Crystal	Symmetry	System	Functional	Result
monoclinic ZrNbI4	Cm	wavelength: 633, thickness: 10	PBE+D3	least plasma energy over polarisations 0.13 eV; width of the clear window above the lowest plasmon 0.15 eV; reflectance at 633 nm 34 %; plasmonic quality −ε1/ε2 at 633 nm 0.00; lightness L* 64; redness a* 2
cubic Sr2TaTcO6	Fm-3m	wavelength: 633, thickness: 10	GGA-PBEsol	least plasma energy over polarisations 3.13 eV; width of the clear window above the lowest plasmon 1.06 eV; reflectance at 633 nm 17 %; plasmonic quality −ε1/ε2 at 633 nm 0.00; lightness L* 57; redness a* -8
monoclinic ordered W0.5Mo0.5O2	P21	-	r²SCAN	least plasma energy over polarisations 1.58 eV; share of sunlight that a flat surface absorbs 60 %; transmittance of daylight through a film 200 nm thick 1 %
cubic Li5Mg7Au4	P-43m	-	r²SCAN	least plasma energy over polarisations 6.55 eV; share of sunlight that a flat surface absorbs 20 %; plasmonic quality −ε1/ε2 at 633 nm 3.30; reflectance at 633 nm 87 %; transmittance of daylight through a film 10 nm thick 57 %; contrast of the reflectance between polarisations at 633 nm 0 points
orthorhombic CaTaO3	Cmcm	-	r2SCAN+rVV10	least plasma energy over polarisations 0.50 eV; share of sunlight that a flat surface absorbs 64 %; plasmonic quality −ε1/ε2 at 633 nm 0.00; reflectance at 633 nm 39 %
orthorhombic PtBr2F	Immm	-	r2SCAN+rVV10	least plasma energy over polarisations 1.58 eV; share of sunlight that a flat surface absorbs 56 %; plasmonic quality −ε1/ε2 at 1550 nm 3.13; reflectance at 1550 nm 42 %; contrast of the reflectance between polarisations at 1550 nm 82 points
Sc2NF2	P-3m1	wavelength: 633, thickness: 10	GGA-PBE	least plasma energy over polarisations 0.14 eV; width of the clear window above the lowest plasmon 0.17 eV; reflectance at 633 nm 46 %; plasmonic quality −ε1/ε2 at 633 nm 0.00; lightness L* 53; redness a* 18
Ti2Si2N5	P-3m1	-	r2SCAN+rVV10	least plasma energy over polarisations 0.19 eV; share of sunlight that a flat surface absorbs 67 %; plasmonic quality −ε1/ε2 at 633 nm 0.00; reflectance at 633 nm 34 %
trigonal Ca2HgN	P-3m1	wavelength: 1550, thickness: 10	GGA-PBEsol	least plasma energy over polarisations 2.19 eV; ratio of the second-greatest to the greatest of the three principal plasma energies 1; width of the clear window above the lowest plasmon 0.00 eV; reflectance at 1550 nm 66 %; plasmonic quality −ε1/ε2 at 1550 nm 3.49; lightness L* 62
orthorhombic ordered YTe0.5Se1.5	Imm2	wavelength: 633, thickness: 10	r²SCAN	least plasma energy over polarisations 0.39 eV; width of the clear window above the lowest plasmon 0.00 eV; reflectance at 633 nm 38 %; plasmonic quality −ε1/ε2 at 633 nm 0.00; lightness L* 64; redness a* 3
cubic MgPt2In	Fm-3m	wavelength: 633, thickness: 10	GGA-PBEsol	least plasma energy over polarisations 7.63 eV; ratio of the second-greatest to the greatest of the three principal plasma energies 1; reflectance at 633 nm 56 %; plasmonic quality −ε1/ε2 at 633 nm 0.59; lightness L* 75; redness a* 5
tetragonal Na3TlSe	I4/mmm	-	r2SCAN+rVV10	least plasma energy over polarisations 0.02 eV; share of sunlight that a flat surface absorbs 40 %; plasmonic quality −ε1/ε2 at 633 nm 0.01; reflectance at 633 nm 70 %